Computed values

At the LDA level, InCuHf [P6$_{3}$mc] shows a mean density of states in a window of roughly ±0.2 eV centred on E$_{F}$ of 0.260 states/eV per atom.

According to HSE06, ZnLu$_{2}$Mg [P4/mmm] (on the lattice of MgLa2Zn) has a mean density of states in a window of roughly ±0.2 eV centred on E$_{F}$ of 0.620 states/eV per atom and an average v$_{F}$ of 5.533 10⁵ m/s.

According to GAM, TaGeSi [Fdd2] (remark: doubtful: it relaxed to a cell whose proportions differ from the given one's by over 8%) has a mean density of states in a window of roughly ±0.2 eV centred on E$_{F}$ of 0.338 states/eV per atom.

According to EV93, CuIrMg$_{2}$N$_{2}$ [Pmmm] has a mean density of states in a window of roughly ±0.2 eV centred on E$_{F}$ of 0.279 states/eV per atom.

At the optB88-vdW level, Pd2AuAl3 [P4/mmm] (on the lattice of Pd2NiAl3) shows a mean density of states in a window of roughly ±0.2 eV centred on E$_{F}$ of 0.239 states/eV per atom.

According to SCAN, Mg$_{2}$Sr$_{2}$SiGe [P4mm] (-2.25% uniaxial strain along [110]) has a mean density of states in a window of roughly ±0.2 eV centred on E$_{F}$ of 0.052 states/eV per atom, a strain-induced change in total energy of 3.703 meV per atom and a uniaxial stress (tension positive) of -2.064 GPa.

At the r2SCAN level, SnRh$_{2}$Ba [R$\bar{3}$m] shows a mean density of states in a window of roughly ±0.2 eV centred on E$_{F}$ of 0.673 states/eV per atom and an average v$_{F}$ of 4.519 10⁵ m/s.

At the MS2 level, Hf$_{2}$SiC [P6$_{3}$/mmc] shows a mean density of states in a window of roughly ±0.2 eV centred on E$_{F}$ of 0.302 states/eV per atom.

At the r2SCAN+rVV10 level, Au$_{2}$LiSi [Fm$\bar{3}$m] shows a mean density of states in a window of roughly ±0.2 eV centred on E$_{F}$ of 0.240 states/eV per atom and an average v$_{F}$ of 10.72 10⁵ m/s.

According to WC, Ag$_{2}$CuAu$_{3}$ [C2/m] (+3% uniaxial strain along [010], other dimensions held) has a mean density of states in a window of roughly ±0.2 eV centred on E$_{F}$ of 0.284 states/eV per atom.

According to HSE06, CuHf$_{2}$As$_{4}$ [P$\bar{4}$m2] has a mean density of states in a window of roughly ±0.2 eV centred on E$_{F}$ of 0.143 states/eV per atom.

According to MGGAC, VMoP [P$\bar{6}$2m] has a mean density of states in a window of roughly ±0.2 eV centred on E$_{F}$ of 0.696 states/eV per atom.